compound	symmetry	case	theory	remark	result
reaction Co(acac)3* → Co(CH3C(O)CHC(CH2)O)(acac)2* + H* on Al/Co-terminated CoAl(110)	-	acac: acetylacetonate	optB88-vdW//rev-vdW-DF2	the same calculation in rev-vdW-DF2 missed its lab check	Ea from the adsorbed reactant 0.25 eV; transition-state energy referenced to the vapour-phase reactant -1.96 eV
clean amorphous InGaZnO4 surface	-	surface O atom (bonded to Ga, and to Si of the adsorbate; 0.4 Å above the adsorbate-free surface's top heavy atom) beside reacted SiH3(NMe2) (split into C2H8NSi (on O and Zn) and H (on Ga)), areal coverage of 0.86 per square nanometer	HSE06 ΔSCF on r2SCAN+rVV10 geometries	its lab check passed, but had no case like this; one small patch, and a learned potential made the glass; other products may be lower	EB(O 1s) (adsorbate-free surface E_vac = 0, calibrated to one experimental line) 537.20 eV; O 1s CLS relative to the substrate component 1.15 eV
monoclinic HfO2	-	aluminum–hydrogen complex (Al_Hf–H_i), spin-polarized, total moment 1 μB at charge state -1 and 0 μB at charge state -2, not the lowest-energy structure but a metastable one at charge state -1	HSE06 hybrid DFT	one charge is never the lowest (negative U); it has rearranged away from the named sites; one vibration describes it poorly; such barriers missed their lab check, and real ones can be far lower	classical activation energy for electron capture at charge -1, from the CC diagram 0.20 eV; Marcus-theory energy barrier to electron capture, initial charge -1 0.20 eV
Si(100)-(2×1):Cl with one Cl per dimer atom	-	etch step (*Si)2(*SiCl)SiCl + HCl(g) → (*Si)(*SiCl)SiCl2 + *SiH (HCl breaking the Si-Si back bond; biaxially strained by +2%), 1.23 nm² surface cell	HSE06-D3(BJ)//r2SCAN+rVV10 with a ωB97M-V cluster correction	not checked against measurements	energy change on adsorption of the intact reactant (negative if bound) -0.14 eV; ΔE (separated reactants → product) -0.04 eV
AsGa	-	magnesium on the gallium site (MgGa), q = -1	HSE06 hybrid DFT	-	isotropic on-site force constant of Mg 7.6 eV/Å²
H2* dissociation to 2 H* on Cp/Ru(10-15) at 2.4 Cp/nm²	-	surface cell area 1.69 nm²	optB88-vdW//rev-vdW-DF2	the same calculation in rev-vdW-DF2 missed its lab check on clean surfaces' barriers; the search may have missed a lower arrangement of the layer; the clean surface's cell may differ in width	change in transition-state energy from the clean surface, with both energies relative to the gas -0.04 eV
one Pt atom on free-standing pristine monolayer 1T-ZrS2	-	-	rev-vdW-DF2 on r2SCAN+rVV10 geometries	the same calculation in r2SCAN+rVV10 missed its lab check; may not be converged	transition-state energy relative to the isolated atom, for passage through the sheet -2.87 eV
In-Zn-O in the amorphous phase (In:Zn at. ratio 1:3)	-	O atom (bonded to 1 In and 3 Zn at 1.91 to 2.11 Å), quenched, defect-free, sample ID 3	HSE06 on r2SCAN geometries	such values missed their lab check; a learned potential made the glass	C_Q (e²qQ/h) of ¹⁷O 2.34 MHz
beta-Ga2O3	C2/m	C on O's site next to interstitial Ga, charge +3, on the Ga site with 4 O at 1.84 to 1.87 Å and the O site with 3 Ga at 1.84 to 1.94 Å, atom: Ga with 3 O at 1.80 to 2.00 Å and 1 C at 1.91 Å, part of the defect	r2SCAN meta-GGA	-	Ga Bader charge q (ground state) 1.63 e
SiO2 (amorphous, 4.1 surface OH per nm²)	-	C atom (in C2H7OSi; bonded to 3 H and Si; one of 2 alike) of the adsorbed product of the step O-SiMe2(NMe2)* + H2O → O-SiMe2(OH)* + HNMe2 (earlier: SiMe2(NMe2)2 binds at O-H and loses NMe2 as HNMe2), areal coverage of 0.69 per square nanometer	r2SCAN ΔSCF on r2SCAN+rVV10 geometries	not checked against measurements; one small patch, and a learned potential made the glass; the surface is metastable, as it has a lower form; the product may have lower forms	ΔEb(C 1s) vs. C bound to 3 H and one Si in gaseous (CH3)2Si[N(CH3)2]2 0.36 eV; C 1s XPS binding energy shift due to initial-state effects, relative to C attached to 3 H and Si in bis(dimethylamino)dimethylsilane (BDMADMS) vapor 0.68 eV; ΔE_final(C 1s) (screening part of the BE shift, vs C bonded to 3 H and Si in gas-phase SiMe2(NMe2)2) -0.32 eV
polar orthorhombic (Pca21) Hf0.25Zr0.75O2 with uncompensated vacancies on 6.25% of the O sites	-	stress-free, one quasi-random Zr24Hf8O60 cell, uniform polarization reversal with oxygen crossing the cation planes, through Pbcm	r2SCAN+rVV10	not checked against measurements	energy barrier to polarisation reversal, ΔEb 106.7 meV per formula unit; reaction energy of polarization switching, E_final − E_initial, without dopant rearrangement 12.1 meV per formula unit; switched charge density along c divided by two (Ps) 63.2 μC/cm²
amorphous In-Ga-Zn oxide (In:Ga:Zn = 2:1:1)	-	O atom (neighbours In at 2.08 Å (which has 6 O), In at 2.16 Å (5 O), In at 2.26 Å (5 O), In at 2.26 Å (6 O)), defect-free, quenched sample 3, 1 eV broadening, energy scale calibrated to ZnO's measured peak	r2SCAN with half a core hole	not checked against measurements; a learned potential made the glass	cross section at the 1st of 3 maxima in the O K-edge NEXAFS spectrum 1.01 Mb; O K-edge XANES peak height (absolute cross section, 2nd of 3 peaks) 1.02 Mb; oxygen K-edge X-ray absorption cross section at peak 3 of 3 0.70 Mb